DFT results

Calculations on a Ga atom (bonded to 3 N at 1.94 Å; 2.0 Å from the defect's centre; 1.0 Å into the Al0.25Ga0.75N from the interface at the N face (000-1) of GaN) at an N vacancy (charge +1; 1.6 Å into the Al0.25Ga0.75N from the interface at the N face (000-1) of GaN) in a stack of coherent epitaxial film of Al$_{0.25}$Ga$_{0.75}$N on the (0001) surface of GaN with HSE06 ΔSCF (remark: atoms' shifts narrowly missed their lab check; one small model of the interface; the alloy is an ordered stand-in) yield a defect-induced shift in the Ga 2p binding energy of the same atom of 0.57 eV.

Calculations on a Ga atom (neighbours O at 1.82, 1.83 and 1.84 Å; H at 1.64 Å; nearest metal In at 2.97 Å; 1.64 Å from the defect) at an O vacancy holding one H (charge -1; as H on metal; the missing O was bonded to 1 In and 3 Ga; nearest metals In at 1.5 Å, Ga at 1.7 Å, Ga at 2.1 Å, Ga at 2.7 Å and Ga at 3.0 Å) in amorphous InGaO_x (In/Ga = 1/1) with LAK ΔSCF on r2SCAN geometries (remark: not checked against measurements; a learned potential made the glass; metals trap two of the electrons, and in HSE06 such forms are almost never as stable as charge +1; includes a lasting rearrangement of the glass; without the cell's charged background, about 0.2 eV higher per unit of positive charge) yield a Ga 2p core-level binding energy shift relative to the Ga average in the defect-free film of -0.19 eV.

With r2SCAN ΔSCF, we obtain for a complex of a vacant phosphorus site and a cadmium atom occupying a gallium lattice site in zinc-blende GaP [F$\bar{4}$3m, cubic] (charge +2, atom: Ga with 3 P at 2.29 to 2.30 Å, 2.9 Å from the defect) (remark: such values missed their lab check, which had only other elements; one k-point can split like atoms by about 0.3 eV) a Ga 2p XPS chemical shift relative to the defect-free host of 1.19 eV, an initial-state term of ΔE$_B$(Ga 2p) (defective minus perfect crystal) of 1.25 eV and a final-state contribution to the Ga 2p core-level shift relative to the perfect crystal of -0.06 eV.

Calculations on a Ga atom (neighbours O at 1.86, 1.88 and 1.89 Å; H at 1.56 Å; nearest metal Ga at 3.03 Å; 1.56 Å from the defect) at an O vacancy holding one H (charge -1; as H on metal; the missing O was bonded to 2 Ga and 1 Zn; nearest metals Ga at 1.7 Å, Ga at 2.0 Å, Zn at 2.2 Å, Ga at 3.6 Å and Ga at 3.6 Å) in amorphous Ga-Zn oxide (Ga:Zn = 1:1) with LAK ΔSCF on r2SCAN geometries (remark: not checked against measurements; a learned potential made the glass; metals trap two of the electrons; without the cell's charged background, about 0.2 eV higher per unit of positive charge) yield a Ga 2p core-level binding energy shift relative to the Ga average in the defect-free film of -0.19 eV.

With r2SCAN ΔSCF, we obtain for a Ga atom (with a share of the trapped electrons; neighbours O at 1.90, 1.91, 2.09 and 2.21 Å; nearest metal In at 2.65 Å; 1.59 Å from the defect) at an O vacancy (charge 0; the missing O was bonded to 1 In and 2 Ga; nearest metals In at 1.5 Å, Ga at 1.6 Å, Ga at 2.4 Å, Zn at 2.7 Å and In at 3.4 Å) in a-In–Ga–Zn–O with cation ratio In:Ga:Zn = 3:1:1 (remark: not checked against measurements; a learned potential made the glass) a Ga 2p core-level binding energy shift relative to the Ga average in the defect-free film of 0.14 eV.

With HSE06 ΔSCF on r2SCAN geometries, we obtain for a Ga atom (neighbours O at 1.85, 1.85, 1.85 and 1.87 Å; nearest metal Ga at 2.94 Å; 2.57 Å from the defect) at an O vacancy (charge +2; the missing O was bonded to 3 Ga; nearest metals Ga at 2.2 Å, Ga at 2.6 Å, Ga at 2.6 Å, Ga at 3.1 Å and Ga at 3.2 Å) in amorphous InGaO_x (In/Ga = 1/2) (remark: not checked against measurements; a learned potential made the glass; includes a lasting rearrangement of the glass; without the cell's charged background, about 0.2 eV higher per unit of positive charge) a Ga 2p core-level binding energy shift relative to the Ga average in the defect-free film of 0.59 eV.

With r2SCAN ΔSCF, we obtain for a Ga atom (neighbours O at 1.90, 1.90, 1.94 and 2.03 Å; H at 1.66 Å; nearest metal Ga at 2.82 Å; 1.66 Å from the defect) at an O vacancy holding one H (charge -1; as H on metal; the missing O was bonded to 2 Ga and 1 Zn; nearest metals Ga at 1.4 Å, Zn at 1.9 Å, Ga at 2.3 Å, Ga at 3.0 Å and Zn at 3.4 Å) in amorphous InGaZnO4 (remark: not checked against measurements; a learned potential made the glass; it may ionize in a larger cell; metals trap two of the electrons, and in HSE06 such forms are almost never as stable as charge +1; without the cell's charged background, about 0.2 eV higher per unit of positive charge) a Ga 2p core-level binding energy shift relative to the Ga average in the defect-free film of -0.20 eV.

With r2SCAN ΔSCF, we obtain for a Ga atom (with a share of the trapped electrons; neighbours O at 1.90, 1.93 and 1.98 Å; nearest metal Zn at 2.46 Å; 1.5 Å from the defect) at an O vacancy (charge 0; the missing O was bonded to 1 Ga and 2 Zn; nearest metals Ga at 1.5 Å, Zn at 1.5 Å, Zn at 1.9 Å, Ga at 3.0 Å and Zn at 3.3 Å) in amorphous GaZnO_x (Ga/Zn = 1/2) (remark: not checked against measurements; a learned potential made the glass) a Ga 2p core-level binding energy shift relative to the Ga average in the defect-free film of -0.47 eV.

Calculations on a Ga atom (neighbours O at 1.84, 1.85, 1.90 and 1.91 Å; nearest metal In at 2.96 Å) in a-In–Ga–Zn–O with cation ratio In:Ga:Zn = 10:1:1 (defect-free quenched configuration #7) with HSE06 ΔSCF on r2SCAN geometries (remark: not checked against measurements; a learned potential made the glass) yield a Ga 2p core-level binding energy shift relative to the Ga average in the defect-free film of 0.14 eV.

Calculations on a Ga atom (neighbours O at 1.86, 1.87 and 1.98 Å; H at 1.54 Å; nearest metal Ga at 2.83 Å; 1.54 Å from the defect) at interstitial H (charge -1; as H on metal; nearest metals Ga at 1.5 Å, Ga at 3.3 Å, Zn at 3.3 Å, Ga at 3.3 Å and Ga at 3.4 Å) in amorphous GaZnO_x (Ga/Zn = 2/1) with LAK ΔSCF on r2SCAN geometries (remark: not checked against measurements; a learned potential made the glass; usually not the lowest form at this charge; includes a lasting rearrangement of the glass; without the cell's charged background, about 0.2 eV higher per unit of positive charge) yield a Ga 2p core-level binding energy shift relative to the Ga average in the defect-free film of 0.02 eV.

With r2SCAN ΔSCF, we obtain for a Ga atom (neighbours O at 1.83, 1.84 and 1.84 Å; H at 1.60 Å; nearest metal Zn at 2.93 Å; 1.6 Å from the defect) at an O vacancy holding two H (charge 0; as two H on metals; the missing O was bonded to 2 Ga and 1 Zn; nearest metals Zn at 1.7 Å, Ga at 1.9 Å, Ga at 2.1 Å, Ga at 3.1 Å and Zn at 3.3 Å) in a-In–Ga–Zn–O with cation ratio In:Ga:Zn = 1:2:1 (remark: not checked against measurements; a learned potential made the glass) a Ga 2p core-level binding energy shift relative to the Ga average in the defect-free film of 0.25 eV.

Calculations on a Ga atom (neighbours O at 1.82, 1.82, 1.82 and 1.91 Å; nearest metal Ga at 3.02 Å) in amorphous GaZnO_x (Ga/Zn = 5/1) (defect-free quenched configuration #4) with r2SCAN ΔSCF (remark: not checked against measurements; a learned potential made the glass) yield a Ga 2p core-level binding energy shift relative to the Ga average in the defect-free film of 0.10 eV.

Calculations on a Ga atom (bonded to 3 N at 2.17 to 2.27 Å; 0.0 Å from the defect's centre; 0.2 Å into the Al0.25Ga0.75N from the interface at the metal face (0001) of Al0.25Ga0.75N) at a Ga dangling bond (backed by three N) (charge -1; 0.2 Å into the Al0.25Ga0.75N from the interface at the metal face (0001) of Al0.25Ga0.75N) in a stack of SiO$_2$ on polar-face Al$_{0.25}$Ga$_{0.75}$N with PBEsol ΔSCF on HSE06 geometries (remark: atoms' shifts narrowly missed their lab check; one small model of the interface) yield a Ga 2p core-level shift relative to the mean binding energy inside defect-free Al$_{0.25}$Ga$_{0.75}$N of -1.63 eV, an initial-state contribution to the Ga 2p core-level shift relative to the mean line position inside defect-free Al$_{0.25}$Ga$_{0.75}$N of -1.43 eV and a contribution of final-state effects to the gallium 2p XPS peak shift from the mean position inside the Al$_{0.25}$Ga$_{0.75}$N without the defect of -0.20 eV.

With HSE06 ΔSCF on r2SCAN geometries, we obtain for a Ga atom (neighbours O at 1.94, 1.94, 1.97, 2.00 and 2.26 Å; H at 1.65 Å; nearest metal Ga at 2.89 Å; 1.65 Å from the defect) at interstitial H (charge -1; as H on metal; nearest metals Ga at 1.6 Å, Ga at 1.7 Å, Ga at 2.7 Å, Ga at 3.1 Å and Ga at 3.1 Å) in amorphous In-Ga oxide (In:Ga = 1:5) (remark: not checked against measurements; a learned potential made the glass; usually not the lowest form at this charge; without the cell's charged background, about 0.2 eV higher per unit of positive charge) a Ga 2p core-level binding energy shift relative to the Ga average in the defect-free film of -0.43 eV.

Calculations on a Ga atom (neighbours O at 1.84, 1.85 and 1.92 Å; H at 1.55 Å; nearest metal Ga at 2.99 Å; 1.55 Å from the defect) at an O vacancy holding one H (charge -1; as H on metal; the missing O was bonded to 1 In, 1 Ga and 1 Zn; nearest metals Ga at 1.7 Å, In at 2.2 Å, Zn at 2.4 Å, Zn at 3.1 Å and Zn at 3.2 Å) in a-In–Ga–Zn–O with cation ratio In:Ga:Zn = 1:1:2 with HSE06 ΔSCF on r2SCAN geometries (remark: not checked against measurements; a learned potential made the glass; it may ionize in a larger cell; metals trap two of the electrons, and in HSE06 such forms are almost never as stable as charge +1; without the cell's charged background, about 0.2 eV higher per unit of positive charge) yield a Ga 2p core-level binding energy shift relative to the Ga average in the defect-free film of -0.22 eV.

Calculations on a Ga atom (with a share of the trapped electrons; neighbours O at 1.90, 1.95 and 1.97 Å; nearest metal Ga at 2.46 Å; 1.67 Å from the defect) at an O vacancy (charge 0; the missing O was bonded to 3 Ga; nearest metals Ga at 1.4 Å, Ga at 1.7 Å, Ga at 2.0 Å, Ga at 3.3 Å and Ga at 3.7 Å) in amorphous In-Ga-Zn oxide (In:Ga:Zn = 1:4:1) with HSE06 ΔSCF on r2SCAN geometries (remark: not checked against measurements; a learned potential made the glass; includes a lasting rearrangement of the glass) yield a Ga 2p core-level binding energy shift relative to the Ga average in the defect-free film of 0.12 eV.